{"formula": "Nb12InSn3", "sg": "Pmmm", "case": "partner: Ag(111)", "xc": "DFT-PBEsol", "work of adhesion to Ag(111) by PBEsol [J/m²]": 2.59, "wetting ratio with Ag(111) by PBEsol": 1.30}